DFT results

At the hybrid DFT (HSE06) level, interstitial tungsten embedded within a suspended 2H-phase WSe2 monolayer subjected to 2% equibiaxial tension (remark: the same atoms are lower as another defect; not checked against measurements) shows a formation energy when neutral (from bcc W) of 4.29 eV, a formation energy when neutral (W-rich) of 4.29 eV and a formation energy when neutral (Se-rich) of 6.20 eV.

According to hybrid DFT (HSE06), substitutional Cu on the S site in freestanding 2H-WS2 monolayer (remark: not checked against measurements) has a formation energy when neutral (from fcc Cu and α-S) of 3.78 eV.

According to rev-vdW-DF2, the cross-layer P_SV_S complex in suspended monolayer 2H-MoS2 (remark: a lower bound, as the guest's own compounds aren't counted; not checked against measurements) has a formation energy when neutral (Mo-rich, with P from black P) of 2.03 eV and a formation energy when neutral (S-rich, with P from black P) of 4.70 eV.

According to hybrid DFT (HSE06), substitutional Y on the Mo site in freestanding 2H-MoSe2 monolayer (remark: a lower bound, as the guest's own compounds aren't counted; not checked against measurements) has a formation energy when neutral (Mo-rich, with Y from hcp Y) of 0.46 eV and a formation energy when neutral (Se-rich, with Y from hcp Y) of -1.85 eV.

At the rev-vdW-DF2 level, Fe_Hf defect in a free-standing 1T-HfS2 monolayer (remark: not checked against measurements) shows a formation energy when neutral (from bcc Fe and hcp Hf) of 4.85 eV.

At the rev-vdW-DF2 level, substitutional O2 on the Te site in a freestanding 2H-MoTe2 monolayer (remark: a lower bound, as the guest's own compounds aren't counted; not checked against measurements) shows a formation energy when neutral (Mo-rich, with O from O2 gas) of -3.13 eV and a formation energy when neutral (Te-rich, with O from O2 gas) of -2.87 eV.

At the hybrid DFT (HSE06) level, Ni adatom on a freestanding h-BN monolayer (remark: a hybrid suits the metal reservoir poorly; not checked against measurements) shows a formation energy when neutral (from fcc Ni) of 3.22 eV.

At the rev-vdW-DF2 level, O_S defect in a free-standing 1T-PtS2 monolayer (remark: a lower bound, as the guest's own compounds aren't counted; not checked against measurements) shows a formation energy when neutral (Pt-rich, with O from O2 gas) of -0.51 eV and a formation energy when neutral (S-rich, with O from O2 gas) of -0.01 eV.

At the rev-vdW-DF2 level, Al on In's site in free-standing monolayer InSe (remark: a lower bound, as the guest's own compounds aren't counted; not checked against measurements) shows a formation energy when neutral (In-rich, with Al from fcc Al) of -0.56 eV and a formation energy when neutral (Se-rich, with Al from fcc Al) of -1.45 eV.

At the rev-vdW-DF2 level, substitutional O on the Te site in freestanding 2H-WTe2 monolayer (remark: not checked against measurements) shows a formation energy when neutral (from O2 gas and solid Te) of -2.19 eV.

At the hybrid DFT (HSE06) level, (OH)_Se defect in isolated 1L 1T-ZrSe2 (remark: depends on the cell's size; not checked against measurements) shows a formation energy when neutral (from O2 gas, H2 gas and solid Se) of -1.75 eV.

According to r²SCAN+rVV10, Pt adsorbed on a freestanding phosphorene monolayer (remark: not checked against measurements) has a formation energy when neutral (from fcc Pt) of 0.98 eV.

According to hybrid DFT (HSE06), Zn_Sn defect in a free-standing 1T-SnS2 monolayer (remark: not checked against measurements) has a formation energy when neutral (from hcp Zn and α-Sn) of 1.41 eV.

At the rev-vdW-DF2 level, Cl_S in free-standing puckered monolayer GeS (remark: the same atoms are lower as another defect; not checked against measurements) shows a formation energy when neutral (from Cl2 gas and α-S) of 0.53 eV.

At the r²SCAN+rVV10 level, In_Sn defect in a free-standing 1T-SnSe2 monolayer (remark: not checked against measurements) shows a formation energy when neutral (from solid In and α-Sn) of 0.44 eV.

At the rev-vdW-DF2 level, a vacancy on an outer site of N in free-standing monolayer MoSi2N4 (remark: not checked against measurements) shows a formation energy when neutral (from N2 gas) of 5.24 eV.